{"formula": "gaseous NbF4(OiPr)", "case": "name: tetrafluoro(isopropoxo)niobium", "xc": "ωB97X-D3(BJ)", "zero-point energy [eV]": 2.942}
{"formula": "gaseous PtHMe(cod)", "case": "name: (1,5-cyclooctadiene)hydrido(methyl)platinum", "xc": "ωB97X-D3(BJ)", "zero-point energy [eV]": 6.253}
{"formula": "gaseous V(SMe)4⁻", "case": "triplet, anion of: tetrakis(methanethiolato)vanadium", "xc": "ωB97X-D3(BJ)", "zero-point energy [eV]": 4.237}
{"formula": "gaseous TiCl3(Me-amd)⁺", "case": "doublet, cation of: trichloro(N,N'-dimethylacetamidinato)titanium", "xc": "ωB97X-D3(BJ)", "zero-point energy [eV]": 3.691}
{"formula": "gaseous Hf(iPr)(NMe2)3⁺", "case": "doublet, cation of: tris(dimethylamido)(isopropyl)hafnium", "xc": "ωB97X-D3(BJ)", "zero-point energy [eV]": 9.216}
{"formula": "gaseous Ge(MeCp)2⁺", "case": "doublet, rearranged, cation of: bis(methylcyclopentadienyl)germanium", "xc": "ωB97X-D3(BJ)", "zero-point energy [eV]": 6.050}
{"formula": "gaseous Ru(PF3)5", "case": "name: pentakis(trifluorophosphine)ruthenium", "xc": "ωB97X-D3(BJ)", "zero-point energy [eV]": 1.516}
{"formula": "gaseous Pt(CO)3(CNMe)⁺", "case": "doublet, cation of: tricarbonyl(methyl isocyanide)platinum", "xc": "ωB97X-D3(BJ)", "zero-point energy [eV]": 1.943}
{"formula": "gaseous ZrCl3(hfac)", "case": "name: trichloro(hexafluoroacetylacetonato)zirconium", "xc": "ωB97X-D3(BJ)", "zero-point energy [eV]": 1.955}
{"formula": "gaseous InMe2(iPr-amd)⁻", "case": "doublet, rearranged, anion of: (N,N'-diisopropylacetamidinato)dimethylindium", "xc": "ωB97X-D3(BJ)", "remark": "the ion is at best metastable", "zero-point energy [eV]": 8.543}
{"formula": "gaseous MoO2H(iPr-amd)", "case": "name: (N,N'-diisopropylacetamidinato)hydridodioxomolybdenum", "xc": "ωB97X-D3(BJ)", "zero-point energy [eV]": 7.109}
{"formula": "gaseous BCl2(NiPr2)⁻", "case": "doublet, anion of: dichloro(diisopropylamino)borane", "xc": "ωB97X-D3(BJ)", "remark": "the ion is at best metastable", "zero-point energy [eV]": 5.461}
{"formula": "gaseous WO2(OtBu)2⁻", "case": "doublet, anion of: bis(tert-butoxo)dioxotungsten", "xc": "ωB97X-D3(BJ)", "zero-point energy [eV]": 7.002}
{"formula": "gaseous PdCl2(tmeda)⁻", "case": "doublet, anion of: dichloro(tetramethylethylenediamine)palladium", "xc": "ωB97X-D3(BJ)", "zero-point energy [eV]": 6.212}
{"formula": "gaseous BMe3(OMe2)", "case": "name: (dimethyl ether)trimethylboron", "xc": "ωB97X-D3(BJ)", "zero-point energy [eV]": 5.394}
{"formula": "gaseous SeH(NiPr2)⁻", "case": "doublet, in loosely held pieces, anion of: (diisopropylamido)hydridoselenium", "xc": "ωB97X-D3(BJ)", "zero-point energy [eV]": 5.409}
{"formula": "gaseous MnCp(CO)2(OH2)", "case": "name: aquadicarbonyl(cyclopentadienyl)manganese", "xc": "ωB97X-D3(BJ)", "zero-point energy [eV]": 3.489}
{"formula": "gaseous GaCl2(hmds)⁺", "case": "doublet, cation of: (bis(trimethylsilyl)amido)dichlorogallium", "xc": "ωB97X-D3(BJ)", "zero-point energy [eV]": 6.322}
{"formula": "gaseous Ti(C5Me5)H3", "case": "name: trihydrido(pentamethylcyclopentadienyl)titanium", "xc": "ωB97X-D3(BJ)", "zero-point energy [eV]": 6.615}
{"formula": "gaseous NiH(dmamp)⁻", "case": "doublet, anion of: (1-dimethylamino-2-methyl-2-propoxo)hydridonickel", "xc": "ωB97X-D3(BJ)", "zero-point energy [eV]": 5.564}
{"formula": "gaseous Ti(NMe2)3(SMe)⁻", "case": "doublet, anion of: tris(dimethylamido)(methanethiolato)titanium", "xc": "ωB97X-D3(BJ)", "zero-point energy [eV]": 7.660}